Computed values

At the r²SCAN on r²SCAN+rVV10 geometries level, a Cl atom (in Cl5Si2; bonded to Si; one of 5 alike) of the adsorbed product of the step N-H* + Si2Cl6 → N-Si(SiCl3)Cl2* + HCl (SiCl3 = trichlorosilyl) on (101) facet of SiO2 in the α-cristobalite phase capped with 4.9 NH2 per nm² (adsorbate coverage of 0.61 per nm²) (remark: one of several forms of this termination; the surface is metastable, as it has a lower form; the product may have lower forms) shows a Bader charge on Cl in the ground state of -0.74 e, a final-state Bader charge of Cl, including the core-hole charge of 0.02 e, a Bader electrons gained by the adsorbate upon core-hole creation (overestimates the charge transfer) of 0.11 and a range of initial-state Cl 2p3/2 core-level shifts among like atoms (max − min) of 0.23 eV.

At the r²SCAN on r²SCAN+rVV10 geometries level, a Cl atom (in ClSi; bonded to Si, and to Ta of the surface) of reacted SiCl2 (split into ClSi (on N and Ta) and Cl (on Ta)) on bare cubic TaN(100), distorted (coverage 0.65 per nm²) (remark: the thin slab distorts; the surface is metastable, as it has a lower form; includes a rearrangement of the slab; other products may be lower) shows a Bader charge on Cl in the ground state of -0.74 e, a final-state Bader charge of Cl, including the core-hole charge of -0.09 e and a Bader electrons gained by the adsorbate upon core-hole creation (overestimates the charge transfer) of 0.52.

At the r²SCAN on r²SCAN+rVV10 geometries level, a Cl atom (bonded to 2 Ga of the surface; one of 2 alike) of reacted Si2Cl6 (split into Cl4Si2 (on O) and 2 × Cl (on Ga)) on clean β-Ga2O3(010) surface (adsorbate coverage of 0.73 per nm²) (remark: the surface is metastable, as it has a lower form; other products may be lower) shows a Bader charge on Cl in the ground state of -0.54 e, a final-state Bader charge of Cl, including the core-hole charge of 0.09 e, a Bader electrons gained by the adsorbate upon core-hole creation (overestimates the charge transfer) of 0.30 and a range of initial-state Cl 2p3/2 core-level shifts among like atoms (max − min) of 0.18 eV.

According to r²SCAN on r²SCAN+rVV10 geometries, a surface Cl atom (bonded to In of the adsorbate; 1.5 Å above the adsorbate-free surface's top heavy atom) beside reacted InMe3 (split into CH3ClIn (with Cl from the slab, on Si) and C2H6 (with no bond to the surface)) on chlorine-passivated Si0.5Ge0.5(100)-2×1 surface (one Cl on each dimer atom) (adsorbate coverage of 0.82 per nm²) (remark: one random arrangement of the alloy; other products may be lower) has a Bader charge on Cl in the ground state of -0.61 e and a final-state Bader charge of Cl, including the core-hole charge of 0.07 e.

At the r²SCAN on r²SCAN+rVV10 geometries level, a Cl atom (bonded to Al, and to Zr of the surface; accepting an H bond from O) of intact adsorbed AlMe2Cl on hydroxylated (-111) surface of monoclinic ZrO2 with 4.5 bridging OH groups per nm² (adsorbate coverage of 0.75 per nm²) (remark: partly dissociated, with a bond stretched by over 18%; a bond of the surface opens) shows a Bader charge on Cl in the ground state of -0.78 e, a final-state Bader charge of Cl, including the core-hole charge of -0.02 e and a Bader electrons gained by the adsorbate upon core-hole creation (overestimates the charge transfer) of 0.19.

According to r²SCAN on r²SCAN+rVV10 geometries, a Cl atom (in Cl4Ta; bonded to Ta) of the adsorbed product of the step TaCl5 → TaCl4* + Cl* on bare Rh(111) surface (adsorbate coverage of 1.01 per nm²) (remark: the product may have lower forms) has a Bader charge on Cl in the ground state of -0.55 e, a final-state Bader charge of Cl, including the core-hole charge of 0.04 e and a Bader electrons gained by the adsorbate upon core-hole creation (overestimates the charge transfer) of 0.76.

At the r²SCAN on r²SCAN+rVV10 geometries level, a Cl atom (in Cl3Zr; bonded to Zr; one of 3 alike) of reacted ZrCl4 (split into Cl3Zr (on Si) and Cl (on Si)) on bare 2×2 adatom–rest-atom reconstructed (111) face of Si (adsorbate coverage of 0.65 per nm²) (remark: the real surface's full reconstruction is left out; other products may be lower) shows a Bader charge on Cl in the ground state of -0.60 e, a final-state Bader charge of Cl, including the core-hole charge of 0.07 e, a Bader electrons gained by the adsorbate upon core-hole creation (overestimates the charge transfer) of 0.39 and a range of initial-state Cl 2p3/2 core-level shifts among like atoms (max − min) of 0.18 eV.

According to r²SCAN on r²SCAN+rVV10 geometries, a Cl atom (in Cl3Zr; bonded to Zr, and to 2 Zn of the surface) of reacted ZrCl4 (split into Cl3F2Zr (with F2 from the slab, on O and Zn) and Cl (on Zn)) on fluorinated wurtzite ZnO(10-10), with 11.9 F per nm² (coverage 0.75 per nm²) (remark: the surface is metastable, as it has a lower form; other products may be lower) has a Bader charge on Cl in the ground state of -0.62 e, a final-state Bader charge of Cl, including the core-hole charge of 0.04 e and a Bader electrons gained by the adsorbate upon core-hole creation (overestimates the charge transfer) of 0.27.